Calculated properties

Task: estimate the r2SCAN+rVV10 result for initially bare α-MoO3(010), after replacing 7.0 O per nm² by S (1.29 nm² cell) (remark: the slab may be too thin).
Answer: mean Bader charge (added S bonded to 1 Mo) -0.42 e and mean S-Mo bond length (added S bonded to 1 Mo) 2.114 Å

Task: estimate the r2SCAN+rVV10 result for originally bare ZrN(100) in which 1.2 N per nm² were replaced by 2 O apiece (0.84 nm² cell).
Answer: mean Bader charge (added O bonded to 5 Zr) -1.44 e and mean O-Zr bond length (added O bonded to 5 Zr) 2.324 Å

Task: estimate the r2SCAN+rVV10 result for SrTiO₃(001) (tetragonal, TiO₂-terminated), bare before adsorption of 0.8 HCl per nm² (1.21 nm² cell).
Answer: mean Bader charge (added H bonded to 1 O) 0.59 e and mean H-O bond length (added H bonded to 1 O) 0.969 Å

Task: estimate the r2SCAN+rVV10 result for AlN(10-10) + 13.0 Cl/nm² (adsorbed on the bare surface) (0.93 nm² cell) (remark: a rebuilt layer, which a real surface needn't reach).
Answer: mean Bader charge (added Cl bonded to 1 Al) -0.81 e and mean Cl-Al bond length (added Cl bonded to 1 Al) 2.113 Å

Task: estimate the r2SCAN+rVV10 result for a rearranged form of fluorinated α-Al2O3(1-102), with terminal F and bridging F, after adsorbing 1.6 HF per nm² (1.22 nm² cell) (remark: a rebuilt layer, which a real surface needn't reach).
Answer: mean Bader charge (added F bonded to 1 Al) -0.87 e and mean F-Al bond length (added F bonded to 1 Al) 1.629 Å

Q: What does r2SCAN+rVV10 give for initially bare Ta(110), after adsorbing 26.1 O per nm² (0.92 nm² cell) (remark: a rebuilt layer, which a real surface needn't reach)?
A: The mean Bader charge (added O bonded to 4 Ta, with at least one of those over 0.6 Å above it) is -1.31 e and the mean O-Ta bond length (added O bonded to 4 Ta, with at least one of those over 0.6 Å above it) is 2.131 Å.

Task: estimate the r2SCAN+rVV10 result for initially bare rutile GeO2(110), after replacing 5.6 O per nm² by 2 Br each (1.07 nm² cell) (remark: a rebuilt layer, which a real surface needn't reach; sensitive to the slab's thickness).
Answer: mean Bader charge (added Br bonded to 1 Ge) -0.40 e and mean Br-Ge bond length (added Br bonded to 1 Ge) 2.274 Å

Task: estimate the r2SCAN+rVV10 result for α-cristobalite SiO₂(101), reconstructed and bearing NH₂, with 3.7 NH₂ nm⁻² replaced by F (1.63 nm² cell) (remark: the surface is metastable, as it has a lower form).
Answer: mean Bader charge (added F bonded to 1 Si) -0.86 e and mean F-Si bond length (added F bonded to 1 Si) 1.574 Å

Q: What does r2SCAN+rVV10 give for NiSi(010) (Pnma, b < a and b < c) with 28.3 O atoms per nm² adsorbed on the clean surface (1.13 nm² cell) (remark: a rebuilt layer, which a real surface needn't reach; r2SCAN+rVV10's magnetism here may be an artefact; the starting surface has a lower form)?
A: The mean Bader charge (added O bonded to 2 Si) is -1.67 e and the mean O-Si bond length (added O bonded to 2 Si) is 1.632 Å.